DFT results

RPBE//r²SCAN+rVV10 gives the etch step (*O)HfF3 + HF(g) + H2O(g) → *OH + HfF4(g) + H2O(g) (HF breaking the last Hf-O back bond, with H2O as the proton's relay; once the site has reacted with 2 HF; Hf in place of the reacting Si atom; the site also has a dative bond to *OH) on α-cristobalite SiO2(101) with 4.9 single silanols per nm² (1.63 nm² cell) (remark: r2SCAN+rVV10 missed its lab check on barriers; a barrierless path may exist; a higher saddle may lie on the way; the reference surface relaxed to a lower form; the saddle covers only a later part of the step) an E(TS) − E(adsorbed reactants) of 1.07 eV.